{"formula": "a-InGaZnO₄ at a low density of 5.53 g/cm³", "case": "Ga atom (bonded to 4 O; 2.42 Å from the defect) at interstitial H (charge +1; as a hydroxyl; nearest metals Zn at 2.3 Å, Ga at 2.4 Å, Zn at 2.8 Å, Zn at 2.9 Å and Zn at 3.1 Å)", "xc": "r2SCAN", "remark": "not checked against measurements; a learned potential made the glass; without the cell's charged background, about 0.2 eV higher per unit of positive charge; with the core hole its sign may differ", "initial-state ΔBE(Ga 1s) vs. the Ga mean in the defect-free film [eV]": 0.26, "Ga 1s binding energy shift in the initial-state approximation, relative to the same atom without the defect [eV]": 0.41}
{"formula": "In-Ga-O in the amorphous phase (In:Ga at. ratio 1:2)", "case": "Ga atom (bonded to 4 O; 3.18 Å from the defect) at interstitial H (charge -1; as a hydroxyl; nearest metals In at 2.6 Å, In at 2.7 Å, Ga at 2.9 Å, Ga at 3.0 Å and Ga at 3.2 Å)", "xc": "r2SCAN", "remark": "not checked against measurements; a learned potential made the glass; metals trap two of the electrons, and in HSE06 such forms are almost never as stable as charge +1; includes a lasting rearrangement of the glass; without the cell's charged background, about 0.2 eV higher per unit of positive charge; with the core hole its sign may differ", "initial-state ΔBE(Ga 1s) vs. the Ga mean in the defect-free film [eV]": -0.47, "Ga 1s binding energy shift in the initial-state approximation, relative to the same atom without the defect [eV]": -0.17}
{"formula": "amorphous In-Ga-Zn-O (In:Ga:Zn = 1:2:1)", "case": "Ga atom (bonded to 5 O; 2.60 Å from the defect) at interstitial H (charge -1; as a hydroxyl; nearest metals In at 2.6 Å, Ga at 2.6 Å, In at 2.6 Å, Ga at 2.9 Å and Ga at 3.3 Å)", "xc": "r2SCAN", "remark": "not checked against measurements; a learned potential made the glass; metals trap two of the electrons, and in HSE06 such forms are almost never as stable as charge +1; includes a lasting rearrangement of the glass; without the cell's charged background, about 0.2 eV higher per unit of positive charge; with the core hole its sign may differ", "initial-state ΔBE(Ga 1s) vs. the Ga mean in the defect-free film [eV]": 0.06, "Ga 1s binding energy shift in the initial-state approximation, relative to the same atom without the defect [eV]": 0.30}
{"formula": "amorphous In-Ga-Zn-O (In:Ga:Zn = 2:1:1)", "case": "Ga atom (bonded to 5 O; 3.15 Å from the defect) at an O vacancy holding two H (charge +2; as one H on metal and a hydroxyl; the missing O was bonded to 3 In; nearest metals In at 1.9 Å, In at 2.1 Å, In at 2.3 Å, In at 3.1 Å and Ga at 3.3 Å)", "xc": "r2SCAN", "remark": "not checked against measurements; a learned potential made the glass; without the cell's charged background, about 0.2 eV higher per unit of positive charge; with the core hole its sign may differ", "initial-state ΔBE(Ga 1s) vs. the Ga mean in the defect-free film [eV]": 0.33, "Ga 1s binding energy shift in the initial-state approximation, relative to the same atom without the defect [eV]": 0.13}
{"formula": "Ga₂O₃ (amorphous)", "case": "Ga atom (bonded to 4 O; to 5 O without the defect; 1.97 Å from the defect) at an O vacancy (charge +2; the missing O was bonded to 3 Ga; nearest metals Ga at 1.7 Å, Ga at 2.0 Å, Ga at 2.0 Å, Ga at 3.0 Å and Ga at 3.5 Å)", "xc": "r2SCAN", "remark": "not checked against measurements; a learned potential made the glass; includes a lasting rearrangement of the glass; without the cell's charged background, about 0.2 eV higher per unit of positive charge; with the core hole its sign may differ", "initial-state ΔBE(Ga 1s) vs. the Ga mean in the defect-free film [eV]": 0.34, "Ga 1s binding energy shift in the initial-state approximation, relative to the same atom without the defect [eV]": 0.26}
{"formula": "amorphous In-Ga-Zn-O (In:Ga:Zn = 1:3:2)", "case": "Ga atom (neighbours O at 1.82, 1.86 and 1.93 Å; H at 1.55 Å; nearest metal Ga at 3.20 Å; 1.55 Å from the defect) at an O vacancy holding one H (charge -1; as H on metal; the missing O was bonded to 2 Ga and 1 Zn; nearest metals Zn at 1.2 Å, Ga at 1.8 Å, Ga at 2.2 Å, Zn at 3.1 Å and Zn at 3.6 Å)", "xc": "r2SCAN", "remark": "not checked against measurements; a learned potential made the glass; metals trap two of the electrons, and in HSE06 such forms are almost never as stable as charge +1; includes a lasting rearrangement of the glass; without the cell's charged background, about 0.2 eV higher per unit of positive charge; with the core hole its sign may differ", "initial-state ΔBE(Ga 1s) vs. the Ga mean in the defect-free film [eV]": -0.26, "Ga 1s binding energy shift in the initial-state approximation, relative to the same atom without the defect [eV]": 0.04}
{"formula": "In-Ga-O in the amorphous phase (In:Ga at. ratio 1:5)", "case": "Ga atom (bonded to 5 O; 2.55 Å from the defect) at interstitial H (charge -1; as a hydroxyl; nearest metals Ga at 2.6 Å, Ga at 2.6 Å, Ga at 2.7 Å, Ga at 2.8 Å and Ga at 2.8 Å)", "xc": "r2SCAN", "remark": "not checked against measurements; a learned potential made the glass; metals trap two of the electrons, and in HSE06 such forms are almost never as stable as charge +1; includes a lasting rearrangement of the glass; without the cell's charged background, about 0.2 eV higher per unit of positive charge; with the core hole its sign may differ", "initial-state ΔBE(Ga 1s) vs. the Ga mean in the defect-free film [eV]": 0.30, "Ga 1s binding energy shift in the initial-state approximation, relative to the same atom without the defect [eV]": -0.17}